Cl diffusion from a deeper to a shallower site at Co/Si-terminated CoSi(100), 1.3 Cl per nm², outward diffusion, most stable site at 2.15–4.3 Å depth to most stable site on the surface; rev-vdW-DF2 (remark: not checked against measurements; metastable, as a structure with a displaced host atom lies over 1 eV lower; a lower route may have been missed; the saddle leads to a state with a displaced host atom; not the effective barrier, as the route passes a lower minimum that would trap the atom); saddle-point energy relative to the initial site, ZPE not included 0.07 eV
B diffusion into the Ir(100) surface, 1.7 B/nm², most stable site at depth ≤ 2.15 Å → most stable site at 2.15–4.3 Å depth; r2SCAN+rVV10 on rescaled rev-vdW-DF2 geometries (remark: not checked against measurements; the real surface reconstructs, unlike this one; a host atom moved far off its site; the saddle leads to a state with a displaced host atom; not the effective barrier, as the route passes a lower minimum that would trap the atom); saddle-point energy relative to the initial site, ZPE not included 1.72 eV
N diffusion toward the bulk at the Al-terminated RuAl(100) surface, initial state: most stable subsurface site down to 2.15 Å, final state: most stable site 2.15–4.3 Å deep, moving atom: the most weakly adsorbed of 7 N per cell (9.8 nm⁻²), others remain adsorbed; RPBE on rescaled rev-vdW-DF2 geometries (remark: not checked against measurements; the saddle leads to a state with another adatom moved; not the effective barrier, as the route passes a lower minimum that would trap the atom); saddle-point energy relative to the initial site, ZPE not included 1.62 eV
out-diffusion of O at the tetragonal MoSi$_2$(112) surface with Si termination, initial state: most stable site 2.15–4.3 Å deep, final state: most stable subsurface site down to 2.15 Å, moving atom: the most weakly adsorbed of 8 O per cell (9.7 nm⁻²), others remain adsorbed; BEEF-vdW on rescaled rev-vdW-DF2 geometries (remark: not checked against measurements; the layer reconstructs the surface, and other reconstructions may be lower; a lower minimum on the inner side makes the barrier from there higher; not the effective barrier, as the route passes a lower minimum that would trap the atom); saddle-point energy relative to the initial site, ZPE not included 0.55 eV
outward hydrogen transport at the (111)-oriented platinum surface, 2.1 H atoms/nm², from the lowest-energy site at a depth of 2.15–4.3 Å to the lowest-energy site within 2.15 Å below the surface; r2SCAN+rVV10 on rescaled rev-vdW-DF2 geometries (remark: not checked against measurements; not the effective barrier, as the route passes a lower minimum that would trap the atom); saddle-point energy relative to the initial site, ZPE not included 0.03 eV
inward migration of O at the mixed Ru/Si-terminated (110) surface of CsCl-type RuSi, initial state: most stable subsurface site down to 2.15 Å, final state: most stable site 2.15–4.3 Å deep, moving atom: the most weakly adsorbed of 7 O per cell (9.6 nm⁻²), others remain adsorbed; r2SCAN+rVV10 on rescaled rev-vdW-DF2 geometries (remark: not checked against measurements; the layer reconstructs the surface, and other reconstructions may be lower; a whole plane shifted sideways, so it may depend on the slab's size; metastable, as a structure with another adatom moved lies lower; the saddle leads to a state with another adatom moved; not the effective barrier, as the route passes a lower minimum that would trap the atom); saddle-point energy relative to the initial site, ZPE not included 3.08 eV
outward diffusion of B at the N-terminated ε-TaN(10$\bar{1}$1) surface, 1.2 B/nm², subsurface (≤ 2.15 Å deep) → surface, most stable site of each; r2SCAN+rVV10 on rescaled rev-vdW-DF2 geometries (remark: not checked against measurements; metastable, as a structure with a displaced host atom lies over 1 eV lower; a lower route may have been missed; the saddle leads to a state with a displaced host atom; not the effective barrier, as the route passes a lower minimum that would trap the atom); saddle-point energy relative to the initial site, ZPE not included 0.80 eV
inward hopping of O atoms at the Al-terminated (001) facet of θ-CuAl$_2$, initial state: most stable subsurface site down to 2.15 Å, final state: most stable site 2.15–5 Å deep, moving atom: the most weakly adsorbed of 4 O per cell (5.5 nm⁻²), others remain adsorbed; r2SCAN+rVV10 on rescaled rev-vdW-DF2 geometries (remark: not checked against measurements; not the effective barrier, as the route passes a lower minimum that would trap the atom); saddle-point energy relative to the initial site, ZPE not included 1.56 eV
N diffusion from a deeper to a shallower site at Ni/Si-terminated NiSi(010), cell axes with b < a < c, weakest-bound atom of 5.2 N/nm² adsorbed (3 per cell), the other adatoms kept on the surface, from the most stable site 2.15–4.3 Å below the surface to the most stable site within the top 2.15 Å; RPBE on rescaled rev-vdW-DF2 geometries (remark: not checked against measurements; not the effective barrier, as the route passes a lower minimum that would trap the atom); saddle-point energy relative to the initial site, ZPE not included 1.00 eV
outward migration of S at the Si-terminated (111) face of C54-phase TiSi$_2$, axes a < b < c, 1.5 S atoms/nm², from its most stable site 2.15 to 4.3 Å deep to that up to 2.15 Å deep; RPBE on rescaled rev-vdW-DF2 geometries (remark: not checked against measurements; the clean surface is partly reconstructed; metastable, as a structure with a displaced host atom lies over 1 eV lower; the saddle leads to a state with a displaced host atom; not the effective barrier, as the route passes a lower minimum that would trap the atom); saddle-point energy relative to the initial site, ZPE not included 0.08 eV
N outdiffusion at Rh(211) (stepped surface), initial state: most stable site 2.15–4.3 Å deep, final state: most stable subsurface site down to 2.15 Å, moving atom: the most weakly adsorbed of 4 N per cell (5.6 nm⁻²), others remain adsorbed; BEEF-vdW on rescaled rev-vdW-DF2 geometries (remark: not checked against measurements; not the effective barrier, as the route passes a lower minimum that would trap the atom); saddle-point energy relative to the initial site, ZPE not included 0.99 eV
outward diffusion of N at the Si-terminated NbSi2(10-12) surface, the most weakly bound atom of an adsorbed layer of 9.8 N atoms/nm² (10 per cell), with the others left on the surface, from its most stable site 2.15 to 4.3 Å deep to that up to 2.15 Å deep; BEEF-vdW on rescaled rev-vdW-DF2 geometries (remark: not checked against measurements; the layer reconstructs the surface, and other reconstructions may be lower; a lower minimum on the inner side makes the barrier from there higher; not the effective barrier, as the route passes a lower minimum that would trap the atom); saddle-point energy relative to the initial site, ZPE not included 0.60 eV